First-principles data

Q: What does DFT (r2SCAN) give for an O atom (bonded to 4 In; 3.86 Å from the defect) at an O vacancy holding one H (charge -1; as H on metal; the missing O was bonded to 3 In; nearest metals In at 2.1 Å, In at 2.4 Å, In at 2.5 Å, In at 3.2 Å and In at 3.6 Å) in amorphous In$_{2}$O$_{3}$ (remark: such values missed their lab check; a learned potential made the glass; it may ionize in a larger cell; metals trap two of the electrons, and in HSE06 such forms are almost never as stable as charge +1; includes a lasting rearrangement of the glass)?
A: The C_Q (e²qQ/h) of ¹⁷O is 2.59 MHz and the asymmetry parameter η of the electric field gradient tensor is 0.89.